{"compound": "C₁₂H₁₂N₂Te₂", "space_group": "P1̄", "method": "r2SCAN", "CBM effective mass [m₀]": 1.25}